Simulation summary

compound & symmetry & method & excess of the least direct gap over the band gap by HSE06 with spin-orbit coupling [eV] & narrowing of HSE06's band gap by spin-orbit coupling [eV] \\
\hline
K2PdI4 & P4/mmm & HSE06 with spin-orbit coupling & 0.28 & 0.03 \\
cinnabar (mercuric sulfide) & - & HSE06 with spin-orbit coupling & 0.07 & 0.02 \\